Simulation summary

| formula | space group | case | theory | result |
|---|---|---|---|---|
| Nb3Co3SnGeSi2 | Pm | uniaxial strain ε = -1% along [100] | DFT-PBEsol | density of states within about 0.2 eV of the Fermi level 0.806 states/eV per atom; energy relative to the unstrained cell 0.226 meV/atom; uniaxial stress, positive in tension -0.884 GPa |
| SrCaCu2Se4 | P4/mmm | - | revTPSS | density of states within about 0.2 eV of the Fermi level 0.299 states/eV per atom |
| NbMoCo6 | P-6m2 | uniaxial strain ε = -3.6% along [11-20] | LDA (VWN) | density of states within about 0.2 eV of the Fermi level 1.046 states/eV per atom; largest spin moment on one atom 0.000 μB |
| FeNiB2 | Amm2 | - | DFT-PBE | density of states within about 0.2 eV of the Fermi level 0.389 states/eV per atom; mean Fermi velocity 3.453 10⁵ m/s; spin polarisation near the Fermi level 9.07 %; largest spin moment on one atom 1.189 μB |